Calculated properties

Crystal	System	Method	Remark	Thermochemical threshold at 0 K [eV]
gas-phase ion-pair formation e⁻ + P(OMe) → P⁻ + OCH3⁺ (rearranged) + e⁻	-	CCSD(T)//ωB97X-D3(BJ)	not checked against measurements	9.66
appearance of Cl⁺ from gaseous ZrCl$_2$(NH$_2$)$_2$ under electron impact (co-products: ZrCl(NH$_2$)$_2$ + 2 e⁻)	-	r2SCAN-D4//ωB97X-D3(BJ)	not checked against measurements	18.12
gas-phase dissociative ionization e⁻ + Zr(OtBu)2 → Zr(OtBu) + OtBu⁺ (rearranged) + 2 e⁻	-	PBE0-D3(BJ)//ωB97X-D3(BJ)	not checked against measurements	10.93
gas-phase dissociative ionization e⁻ + C3F8 → i-C3F7⁺ + F + 2 e⁻	parent molecule: octafluoropropane	r2SCAN-D4//ωB97X-D3(BJ)	-	14.85